Computed values

[r2SCAN+rVV10] Ac2O3(0001)/SiO2(110) (I-42d) interface, lattice match 2: shortest distance across the interface = 1.59 Å
[r2SCAN+rVV10] Dy(10-10)/La2Si2O7(001) interface: shortest distance across the interface = 2.23 Å, interface dipole potential = 1.01 eV